Simulation summary

We ran r²SCAN+rVV10 on Ac1 Na2 Sm1 Te4 (No. 10) and found that its ΔHf is -1.60 eV/atom. When Ca4 F2 O3 (No. 12) is calculated with r²SCAN, the average Bader volume of Ca is 12.0 Å3, the average Bader volume of O is 18.2 Å3 and the average Bader volume of F is 16.5 Å3. We ran r²SCAN+rVV10 on C11H11ClN4O2 (Cc) and found that its CBM effective mass is 2.70 mₑ. We ran r²SCAN+rVV10 on Ba1 O1 Pb1 S1 (No. 29) and found that its number of electrons in occupied 5p states per Ba atom is 5.9, its Ba 5p-band center vs. VBM (occupied states) is -11.48 eV, its number of electrons in occupied 6s states per Pb atom is 1.8, its Pb 6s-band center vs. VBM (occupied states) is -6.56 eV, its number of electrons in occupied 6p states per Pb atom is 1.5 and its Pb 6p-band center vs. VBM (occupied states) is -2.30 eV. When Fe1 Li1 O4 Pt1 (No. 74) is calculated with r²SCAN+U, the average Bader volume of Li is 3.4 Å3, the average Bader volume of Fe is 7.6 Å3, the average Bader volume of Pt is 12.7 Å3 and the average Bader volume of O is 13.4 Å3. We ran r²SCAN on As4 Ca2 Pt1 Rh3 (No. 115) and found that its density of states at the Fermi level with spin-orbit coupling is 0.58 per eV per atom. We ran r²SCAN+rVV10 on Cl3 I4 Sb3 Se1 (No. 156) and found that its ΔHf is -0.57 eV/atom. When Pr1 Rb1 Te4 (No. 125) is calculated with r²SCAN+rVV10 (remark: 4f levels left out), the rate of change of the band gap with pressure is -22.4 meV/GPa, the calculated band-gap deformation potential dE_g/d ln V is 0.61 eV, the calculated volume deformation potential of the minimum direct band gap is 1.49 eV and the K is 27.4 GPa. We ran r²SCAN+U on C4 Mn3 O12 Tl1 (No. 155) and found that its plasma energy ħω_p is 0.37 eV, its square root of the mean-square Fermi velocity is 1.24 ×10⁵ m/s, its λ × ρ0 is 573 ×10⁻¹⁶ Ω m², its plasma frequency along the direction where it is lowest is 0.35 eV, its maximum plasma frequency is 0.38 eV and its ρλ along the most favorable axis is 528 ×10⁻¹⁶ Ω m². When Cl3 Eu1 Rb1 (No. 161) is calculated with r²SCAN+rVV10, the mh* (ab plane) is 33 mₑ and the c-axis hole mass mh,c is 31 mₑ. When Cr5 S8 Zn1 (No. 119) is calculated with r²SCAN, the Curie point is 217 K, the magnetic transition temperature (MFA) is 348 K, the θCW is 345 K, the energy width of the spin-wave spectrum is 94 meV, the magnon stiffness constant D is 86 meV Å² and the exchange stiffness coefficient is 2.2 pJ/m. When Al2 I8 Zn1 (No. 12) is calculated with r²SCAN+rVV10, the volume per atom is 38.5 Å3/atom. We ran r²SCAN on Ca4LaIn5 (P4/mmm) and found that its reflectance at 450 nm is 59 %, its reflectance at 550 nm is 61 %, its reflectance at 633 nm is 64 % and its reflectance at 650 nm is 64 %. We ran r²SCAN+rVV10 on C10H16I2N2O2 (P21/c) and found that its volume per atom is 10.6 Å3/atom. We ran HSE on Bi1 Ca8 Sb5 (No. 82) and found that its calculated bandgap energy is 0.00 eV. When Ga3Sn5 (P4/mmm) is calculated with r²SCAN, the ρ_calc is 6.93 g/cm3.